First-principles data

Q: What does r2SCAN+rVV10 give for Ag2 Ce1 Cl9 K3 (space group P$\bar{3}$m1)?
A: The avg. Bader vol. (K) is 24.5 Å3, the avg. Bader vol. (Ag) is 17.5 Å3, the avg. Bader vol. (Ce) is 17.7 Å3 and the avg. Bader vol. (Cl) is 33.5 Å3.

Task: estimate the r2SCAN result for In3 Rh1 Sc6 (space group P2$_{1}$/m).
Answer: avg. Bader vol. (Sc) 13.6 Å3, avg. Bader vol. (Rh) 32.8 Å3 and avg. Bader vol. (In) 33.8 Å3

Q: What does r2SCAN give for CaMg12 (space group I4/mmm)?
A: The avg. Bader vol. (Ca) is 17.9 Å3 and the avg. Bader vol. (Mg) is 18.2 Å3.

Q: What does r2SCAN give for Ra3In2MoO9 (space group P-3m1)?
A: The avg. Bader vol. (Ra) is 24.7 Å3, the avg. Bader vol. (In) is 11.4 Å3, the avg. Bader vol. (Mo) is 8.5 Å3 and the avg. Bader vol. (O) is 13.2 Å3.

Q: What does r2SCAN give for LaPd2Pt3 (space group P6/mmm)?
A: The avg. Bader vol. (La) is 20.3 Å3, the avg. Bader vol. (Pd) is 16.1 Å3 and the avg. Bader vol. (Pt) is 19.5 Å3.

Task: estimate the r2SCAN result for Ag10 Ba1 Pd2 (space group Fmmm).
Answer: avg. Bader vol. (Ba) 24.9 Å3, avg. Bader vol. (Pd) 18.2 Å3 and avg. Bader vol. (Ag) 18.9 Å3

Q: What does r2SCAN give for Ni3PdN (space group Cmmm)?
A: The avg. Bader vol. (Ni) is 9.9 Å3, the avg. Bader vol. (Pd) is 16.2 Å3 and the avg. Bader vol. (N) is 7.6 Å3.

Q: What does r2SCAN+rVV10 give for RuBi4I2 (space group I4/m)?
A: The avg. Bader vol. (Ru) is 18.5 Å3, the avg. Bader vol. (Bi) is 31.4 Å3 and the avg. Bader vol. (I) is 47.8 Å3.

Q: What does r2SCAN give for Au4 Ca1 Sc3 (space group R$\bar{3}$m)?
A: The avg. Bader vol. (Ca) is 12.8 Å3, the avg. Bader vol. (Sc) is 11.3 Å3 and the avg. Bader vol. (Au) is 28.9 Å3.

Task: estimate the r2SCAN result for Cu3 Si1 Sr1 (space group Imma).
Answer: avg. Bader vol. (Sr) 19.4 Å3, avg. Bader vol. (Cu) 16.9 Å3 and avg. Bader vol. (Si) 20.0 Å3

Q: What does r2SCAN give for Mg1 Ti1 Zn4 (space group Pmmm)?
A: The avg. Bader vol. (Mg) is 6.1 Å3, the avg. Bader vol. (Ti) is 12.1 Å3 and the avg. Bader vol. (Zn) is 18.8 Å3.

Task: estimate the r2SCAN result for Cu1 Mn2 Ni1 Sb2 (space group R3m).
Answer: avg. Bader vol. (Mn) 13.3 Å3, avg. Bader vol. (Ni) 14.6 Å3, avg. Bader vol. (Cu) 14.9 Å3 and avg. Bader vol. (Sb) 25.7 Å3

Task: estimate the r2SCAN result for CuTiVS4 (space group Pmma).
Answer: avg. Bader vol. (Cu) 13.2 Å3, avg. Bader vol. (Ti) 8.9 Å3, avg. Bader vol. (V) 9.6 Å3 and avg. Bader vol. (S) 22.7 Å3

Task: estimate the r2SCAN+rVV10 result for C21H30AuF6Sb (space group R3).
Answer: avg. Bader vol. (Au) 19.9 Å3, avg. Bader vol. (C) 8.5 Å3, avg. Bader vol. (Sb) 8.2 Å3, avg. Bader vol. (H) 6.5 Å3 and avg. Bader vol. (F) 16.3 Å3

Task: estimate the r2SCAN result for Al1 B2 Ir5 Ti2 (space group P4/mbm).
Answer: avg. Bader vol. (Ti) 9.2 Å3, avg. Bader vol. (Ir) 18.5 Å3, avg. Bader vol. (Al) 4.3 Å3 and avg. Bader vol. (B) 6.3 Å3

Q: What does r2SCAN give for Bi6 O20 P4 Ra1 (space group P$\bar{1}$)?
A: The avg. Bader vol. (Ra) is 25.1 Å3, the avg. Bader vol. (Bi) is 18.4 Å3, the avg. Bader vol. (P) is 2.8 Å3 and the avg. Bader vol. (O) is 14.7 Å3.